Calculated properties

amorphous In-Ga-Zn oxide (In:Ga:Zn = 1:3:2), O atom (bonded to 2 Ga and 1 Zn at 1.85 to 2.04 Å) (the lower in coupling of 2 such), defect-free, quenched sample 7 by r2SCAN (remark: such values missed their lab check; a learned potential made the glass) → C_Q(¹⁷O) 4.12 MHz, quadrupolar asymmetry parameter η$_Q$ 0.71
cubic Cu (No. 225), substitutional-interstitial Mo-N pair (Mo on the Cu site), 108-site supercell by r2SCAN (remark: not checked against measurements; only an order of magnitude, with no vibrational entropy) → common logarithm of the equilibrium pair formation constant at 100 °C (pairs over the product of unbound solutes, each normalised per host atom, at infinite dilution) 19.2, common logarithm of the equilibrium pair formation constant at 400 °C (pairs over the product of unbound solutes, each normalised per host atom, at infinite dilution) 11.0
gas-phase dissociative electron attachment e⁻ + ZnH(OMe) → Zn(OMe) + H⁻ by CCSD(T)//ωB97X-D3(BJ) (remark: not checked against measurements) → thermochemical threshold at 0 K 2.75 eV
trigonal LiNbO$_3$, Ta$_{i}$ defect by r²SCAN with HSE06 band edges (remark: a lower state may be missing; an unsure finite-size correction; a charge may not be stable; the guest may have taken a host atom's site) → ZPL position for hole capture by a center of charge +4 4.02 eV, reorganisation energy λ for hole capture by a centre of charge +4 0.72 eV, mean phonon energy of the q → q + 1 hole-capture transition with q = +4 79 meV, lower bound on the Huang–Rhys factor S for hole capture in charge state +4 9.2, classical barrier ΔE$_b$ for non-radiative hole capture in the +4 charge state 3.74 eV, emission linewidth at 300 K for hole capture by the +4 charge state 0.59 eV